crystal & symmetry & theory & calculated difference between the minimum direct gap and the fundamental gap with the optimally tuned hybrid functional [eV] \\
\hline
LiYF$_4$ & No. 88 & an optimally tuned hybrid (PBE-based, with a spin-orbit correction) & 0.00 \\
K2NiF4-type Rb$_2$ZnF$_4$ & - & an optimally tuned hybrid (PBE-based, with a spin-orbit correction) & 1.11 \\
Rb2HgZnF6 & Fm-3m & an optimally tuned hybrid (PBE-based, with a spin-orbit correction) & 0.00 \\
Y$_3$AlO$_6$ & No. 36 & an optimally tuned hybrid (PBE-based, with a spin-orbit correction) & 0.14 \\
MgAl$_2$Se$_4$ & No. 166 & an optimally tuned hybrid (PBE-based, with a spin-orbit correction) & 0.00 \\
NaZnSb & No. 194 & an optimally tuned hybrid (PBE-based, with a spin-orbit correction) & 0.00 \\
MgHfF6 & Fm-3m & an optimally tuned hybrid (PBE-based, with a spin-orbit correction) & 0.00 \\
KOsO4Cl & F-43m & an optimally tuned hybrid (PBE-based, with a spin-orbit correction) & 0.01 \\